DFT results

Compound & Space group & Method & Elastic Debye temperature [K] \\
\hline
Rh$_{3}$Cu & P$\bar{6}$m2, No. 187 & GGA-PBEsol & 422.6 \\